First-principles data

the decomposition of adsorbed MoCl4 to adsorbed MoCl3 and adsorbed Cl on silicon-terminated tetragonal MoSi2(112) with 8.1 preadsorbed chlorine atoms per square nanometer (surface cell area 1.24 nm²) was studied in harmonic transition-state theory on optB88-vdW//rev-vdW-DF2 (remark: the same calculation in rev-vdW-DF2 missed its lab check on clean surfaces' barriers; the layer has a lower arrangement that the search missed; the surface itself rearranges; may include a further rebuilding of the surface; no saddle, and the path may rise further; may be too fast, as any rise to the separated fragments isn't counted), where its log10 of the reactive uptake coefficient at 300 °C, excluding site blocking by the layer equals -19.8.